First-principles data

r2SCAN+rVV10 gives NiAs-type LaI a density of states within about 0.2 eV of the Fermi level of 0.473 states/eV per atom and a mean Fermi velocity of 3.859 10⁵ m/s.
r2SCAN+D3(BJ) predicts that a 2D sheet of TaWS₂Te₂ (space group #8) (2 monolayers) has a density of states within about 0.2 eV of the Fermi level of 0.551 states/eV per atom.
GGA-PBE predicts that the (101) face of copper thallium telluride Cu₂TlTe₂ (space group #139) (11.7 Å thick film) has a density of states within about 0.2 eV of the Fermi level of 0.437 states/eV per atom.
GGA-PBE predicts that the (001) face of titanium nitride TiN (8.4 Å thick film) has a density of states within about 0.2 eV of the Fermi level of 0.552 states/eV per atom.
GGA-PBE gives the (101̄0) face of indium telluride InTe (space group #194) (11.2 Å thick film) (remark: doubtful) a density of states within about 0.2 eV of the Fermi level of 0.374 states/eV per atom.
GGA-PBEsol predicts that a (110) film of IrCuAl2 (about 8 Å thick, with Ti for the outermost Al) has a density of states within about 0.2 eV of the Fermi level of 0.618 states/eV per atom, a spin polarisation near the Fermi level of 3.99 % and a largest spin moment on one atom of 0.071 μB.
GGA-PBEsol predicts that the (010) face of lanthanum mercury lead silicide La₂HgPbSi₂ (space group #44) (6.8 Å thick film) has a density of states within about 0.2 eV of the Fermi level of 0.658 states/eV per atom.
LDA gives a film, in (010) orientation, of titanium gallium silicide Ti₂GaSi (thickness ≈ 10 Å, indices referred to the ordered cell) (remark: doubtful: a missing or small moment may come from starting with too little spin, or none) a density of states within about 0.2 eV of the Fermi level of 1.076 states/eV per atom.
LDA predicts that the (100) face of cobalt carbide Co₂C (space group #58) (6.5 Å thick film) has a density of states within about 0.2 eV of the Fermi level of 1.071 states/eV per atom, a spin polarisation near the Fermi level of -45.39 % and a largest spin moment on one atom of 0.680 μB.
GGA-PBEsol predicts that the (110) face of B2 GaCo (space group #221) (8.2 Å thick film) has a density of states within about 0.2 eV of the Fermi level of 0.814 states/eV per atom.
WC predicts that the (010) face of W-Re compound W₃Re (space group #71) (8.9 Å thick film) has a density of states within about 0.2 eV of the Fermi level of 0.932 states/eV per atom.
GGA-PBE predicts that a (10-10) film of CaMg2 (about 11 Å thick) (remark: doubtful) has a density of states within about 0.2 eV of the Fermi level of 0.842 states/eV per atom.
r2SCAN+SOC predicts that the Ru-Pt compound Ru₃Pt (space group #44) has a density of states within about 0.2 eV of the Fermi level of 1.042 states/eV per atom and a mean Fermi velocity of 3.864 10⁵ m/s.
GGA-PBE gives the (110) surface of Fe2CoNiB2 (space group Fmm2) (7.2 Å film) a density of states within about 0.2 eV of the Fermi level of 0.800 states/eV per atom, a spin polarisation near the Fermi level of -43.65 % and a largest spin moment on one atom of 2.749 μB.
GGA-PBE predicts that the (110) face of CsCl-type HfCo (11.2 Å thick film) (remark: doubtful) has a density of states within about 0.2 eV of the Fermi level of 0.814 states/eV per atom, a largest spin moment on one atom of 0.010 μB and a spin polarisation near the Fermi level of 22.28 %.
GGA-PBE gives a film, in (100) orientation, of tantalum arsenide TaAs (approximately 9 Å thick, with Ge on the outermost As sites) a density of states within about 0.2 eV of the Fermi level of 0.649 states/eV per atom.
PW91 gives the (110) face of Fe-Pt-Ga compound FePtGa₂ (space group #123) (10.5 Å thick film) (remark: doubtful) a density of states within about 0.2 eV of the Fermi level of 0.686 states/eV per atom.
GGA-PBE gives the (110) face of WMoGe₂Si₂ (space group #99) (4.6 Å thick film) a density of states within about 0.2 eV of the Fermi level of 0.795 states/eV per atom.
LDA gives the (112̄0) face of vanadium molybdenum nitride VMoN₂ (space group #194) (5.6 Å thick film) a density of states within about 0.2 eV of the Fermi level of 0.879 states/eV per atom.
GGA-PBEsol predicts that the (010) face of tungsten zirconium silicide WZrSi₂ (space group #26) (10.0 Å thick film) has a density of states within about 0.2 eV of the Fermi level of 0.691 states/eV per atom.
r²SCAN gives the (001) surface of C54 TiSi2 (space group Fddd) (6.4 Å film) a density of states within about 0.2 eV of the Fermi level of 0.807 states/eV per atom.
WC predicts that hcp Ag has a density of states within about 0.2 eV of the Fermi level of 0.295 states/eV per atom.
GGA-PBEsol predicts that the (110) face of Nb-Rh compound NbRh (space group #123) (6.0 Å thick film) has a density of states within about 0.2 eV of the Fermi level of 1.054 states/eV per atom.
RPBE gives the (111) face of Cu (4.2 Å thick film) a density of states within about 0.2 eV of the Fermi level of 0.350 states/eV per atom.